We ran PBEsol ΔSCF on r2SCAN+rVV10 geometries on a surface Ru atom (bonded to 9 Ru, and to N of the adsorbate; 0.1 Å above the adsorbate-free surface's top heavy atom; one of 3 alike) beside the adsorbed product of the step NMe2* → NMe* + CH3* (earlier: NMe2 is adsorbed alone) on clean Ru(0001) surface (surface coverage 0.99 nm⁻²) (remark: its lab check passed, but had no case like this; the product may have lower forms) and found that its core-level Ru 3d5/2 binding energy (from the Fermi level, calibrated to one measured line) is 279.89 eV and its core-level Ru 3d5/2 binding-energy shift (relative to the substrate's own line) is -0.10 eV.
When an m-ZrO<sub>2</sub> (-101) slab in vacuum (P21/c, 8 cation layers) (35 Å² surface cell, 2 H<sub>2</sub>O added to each of the top and bottom faces) is calculated with one-shot HSE06 on r2SCAN+rVV10 orbitals and geometries (remark: not checked against measurements; sensitive to the arrangement of H; the k-mesh can miss a band edge), the ionisation energy (mean of both faces) is 7.35 eV, the electron affinity (mean of both faces) is 1.94 eV and the calculated band gap (counting any surface states) is 5.4 eV.